DFT results

PBEsol predicts that Ni₈Te in I4/mmm, tetragonal has an electronic density of states near the Fermi level (within about 0.2 eV) of 1.462 states/eV per atom, a spin polarization P close to the Fermi level of -34.90 % and a max. atomic spin moment ms of 0.254 μ_B.

PBEsol gives the (100) surface of Zn₉Hf₂Sc in C2/m, monoclinic (4.2 Å film) an electronic density of states near the Fermi level (within about 0.2 eV) of 0.954 states/eV per atom.

LDA gives the (111) surface of In₂Ni₆C in Fm3̄m, cubic (13.0 Å film) an electronic density of states near the Fermi level (within about 0.2 eV) of 0.595 states/eV per atom.

MS-B86bl predicts that MoHfN in P4/nmm, tetragonal has an electronic density of states near the Fermi level (within about 0.2 eV) of 0.377 states/eV per atom.

LDA predicts that the (311) surface of L12 Pt₃Mn (5.8 Å film) has an electronic density of states near the Fermi level (within about 0.2 eV) of 1.085 states/eV per atom, a spin polarization P close to the Fermi level of 17.05 % and a max. atomic spin moment ms of 4.000 μ_B.

r²SCAN gives the (100) surface of ZrCoCu2 in I4/mmm (3.6 Å film) an electronic density of states near the Fermi level (within about 0.2 eV) of 0.995 states/eV per atom.

r²SCAN predicts that the (010) surface of Ir₅WTi₆ in Cmmm, orthorhombic (19.3 Å film) has an electronic density of states near the Fermi level (within about 0.2 eV) of 0.579 states/eV per atom.

HISS predicts that the (010) surface of Y₆PSe₃S₂ in C2/m, monoclinic (17.7 Å film) has an electronic density of states near the Fermi level (within about 0.2 eV) of 0.354 states/eV per atom.

PBEsol+SOC gives the (110) surface of MoFe2Pt3 in P4/mmm (3.8 Å film) (remark: doubtful) an electronic density of states near the Fermi level (within about 0.2 eV) of 1.083 states/eV per atom.

HSE06 predicts that the (100) surface of Pt₃Co in I4/mmm, tetragonal (7.6 Å film) has an electronic density of states near the Fermi level (within about 0.2 eV) of 0.441 states/eV per atom, a spin polarization P close to the Fermi level of -20.77 % and a max. atomic spin moment ms of 2.582 μ_B.

r²SCAN gives the (112̄0) surface of Pd₃Fe in R3̄m, rhombohedral (5.4 Å film) an electronic density of states near the Fermi level (within about 0.2 eV) of 0.887 states/eV per atom, a spin polarization P close to the Fermi level of -51.23 % and a max. atomic spin moment ms of 3.431 μ_B.

r²SCAN gives the (010) surface of In₄Sr₃Ge₂ in C2/m, monoclinic (4.6 Å film) an electronic density of states near the Fermi level (within about 0.2 eV) of 0.767 states/eV per atom.

LDA predicts that the (010) surface of Al₃PtRu₂ in Cmmm, orthorhombic (12.6 Å film) has an electronic density of states near the Fermi level (within about 0.2 eV) of 0.435 states/eV per atom.

LDA gives the (100) surface of VHfO₄ in Pmmm, orthorhombic (7.7 Å film) an electronic density of states near the Fermi level (within about 0.2 eV) of 0.435 states/eV per atom, a spin polarization P close to the Fermi level of 75.15 % and a max. atomic spin moment ms of 1.003 μ_B.

r²SCAN+SOC gives ZnAu₂MgBa in I4̄m2, tetragonal an electronic density of states near the Fermi level (within about 0.2 eV) of 0.400 states/eV per atom.

HSE06 predicts that a (0001) surface slab of Al₂Ti₆O (about 9 Å thick (on the ordered crystal's own axes), with Sn for the outermost Ti) has an electronic density of states near the Fermi level (within about 0.2 eV) of 0.331 states/eV per atom.

PBEsol predicts that the (110) surface of Ru₂Mo in C2/m, monoclinic (5.2 Å film) has an electronic density of states near the Fermi level (within about 0.2 eV) of 1.284 states/eV per atom.

PBEsol predicts that a (10-10) film of La3IrNi2Zn3 (about 12 Å thick (on the ordered crystal's own axes), with Pr for the outermost La) has an electronic density of states near the Fermi level (within about 0.2 eV) of 1.357 states/eV per atom, a spin polarization P close to the Fermi level of 52.25 % and a max. atomic spin moment ms of 2.126 μ_B.

r²SCAN gives the (101̄0) surface of Zn₆Zr₂Sc in P6/mmm, hexagonal (12.8 Å film) an electronic density of states near the Fermi level (within about 0.2 eV) of 0.914 states/eV per atom.

r²SCAN predicts that the (100) surface of Hf8Si in I4/mmm (9.3 Å film) has an electronic density of states near the Fermi level (within about 0.2 eV) of 0.905 states/eV per atom.

PBEsol gives the (110) surface of ZrWO4 in I41/amd (3.5 Å film) an electronic density of states near the Fermi level (within about 0.2 eV) of 0.620 states/eV per atom.

HSE06 predicts that the (100) surface of SnInAu₄Sb₂ in I4/mmm, tetragonal (11.3 Å film) (remark: doubtful) has an electronic density of states near the Fermi level (within about 0.2 eV) of 0.364 states/eV per atom.

HSE06 predicts that a (110) film of Sr3Zn2Sn4 (about 9 Å thick (on the ordered crystal's own axes), with Si for the outermost Sn) has an electronic density of states near the Fermi level (within about 0.2 eV) of 0.304 states/eV per atom.

PBEsol+SOC gives the (110) surface of GaCoSc₂ in Fm3̄m, cubic (6.8 Å film) (remark: not the ground state) an electronic density of states near the Fermi level (within about 0.2 eV) of 0.923 states/eV per atom, a max. atomic spin moment ms of 0.915 μ_B and a magnitude of the largest atomic orbital magnetic moment of 0.056 μ_B.